Computed values

At the RPBE level, Ir (fcc) sigma-3 (111)[1-10] symmetric tilt grain boundary containing P (solute concentration at the boundary of 1 atom/0.77 nm²) (remark: the same calculation in r2SCAN missed its lab check) shows an energy change on moving the solute from a substitutional site in bulk Ir to the most stable segregation site of -0.18 eV.